Simulation summary

* orthorhombic ScNiGa$_2$ in Cmcm, crystal structure from r2SCAN, cell edges a, c, b in order of increasing length: DFT (r2SCAN) Fermi velocity averaged over the Fermi surface 5.46 ×10⁵ m/s
* ceria (CeO$_2$), scandium on the cerium site: DD-RSH-CAM (remark: a further charge may be stable; this method missed its lab check) max. stable charge state q 2 e, lowest stable net charge -1 e
* alpha-alumina, chromium on the aluminum site, charge 0, spin 3/2, about C3 symmetry, nucleus: Al with 6 O at 1.84 to 1.98 Å, 3.26 Å from the atom with the most spin, mean of 3 alike: hybrid DFT (HSE06) (remark: the isotropic part lacks core polarization) principal ²⁷Al hyperfine coupling of smallest magnitude 2.12 MHz, principal ²⁷Al hyperfine coupling of second-largest magnitude 2.19 MHz, aluminum-27 A-tensor principal value with the largest magnitude 4.22 MHz
* bare Ru(0001), surface Ru atom (bonded to 9 Ru, and to Cl of the adsorbate; level with the adsorbate-free surface's top heavy atom; one of 6 alike) beside the adsorbed product of the step TiCl3* → TiCl2* + Cl* (earlier: TiCl4 dissociates at its bond to Cl), coverage 0.99 per nm²: r2SCAN+rVV10 (remark: the product may have lower forms) minimum Ru–Ru bond length 2.57 angstrom, longest Ru–Ru bond length 2.75 angstrom, Ru–Cl bond length to the adsorbate 2.48 angstrom
* bare ($\bar{1}$11)-oriented monoclinic HfO$_2$ surface, ordered monolayer of the carboxylic acid C13H23F3O2 (R-COOH → RCOO* + H*, R = 12,12,12-trifluorododecyl, H* on a surface anion): r2SCAN+rVV10 on rev-vdW-DF2 geometries (remark: this kind of calculation missed its lab check) surface coverage giving the lowest energy per molecule, out of 2.29 and 4.58 2.29 molecules/nm²
* SiCl$_2$ on the silicon-terminated PtSi(011) surface, Miller index referred to axes b < a < c: r2SCAN+rVV10//rev-vdW-DF2 (remark: the same calculation in rev-vdW-DF2 missed its lab check on binding energies) harmonic-oscillator adsorption free energy at 10 Pa, 200 °C -1.11 eV, harmonic-oscillator adsorption free energy at 10 Pa, 300 °C -0.85 eV, harmonic-oscillator adsorption free energy at 10 Pa, 400 °C -0.60 eV
* InGaZnO$_4$ (amorphous, bare surface), C atom (in C2H5; bonded to 3 H and C) of reacted ZnEt2 (split into C2H5Zn (on O) and C2H5 (on In)), surface concentration Γ = 0.86 nm⁻²: r2SCAN ΔSCF on r2SCAN+rVV10 geometries (remark: its lab check passed, but had no case like this; one small patch, and a learned potential made the glass; other products may be lower) E$_B$(C 1s) (adsorbate-free surface E$_{vac}$ = 0, calibrated to one experimental line) 290.57 eV
* amorphous In-Ga-Zn oxide (In:Ga:Zn = 1:1:2), O atom (bonded to 1 In, 1 Ga and 2 Zn; 2.72 Å from the defect) at an O vacancy holding one H (charge +1; as H on metal; the missing O was bonded to 1 In and 3 Zn; nearest metals Zn at 1.8 Å, In at 2.1 Å, Zn at 2.3 Å, Zn at 2.5 Å and Zn at 3.6 Å): HSE06 on r2SCAN geometries (remark: such values missed their lab check; a learned potential made the glass) C_Q(¹⁷O) 3.32 MHz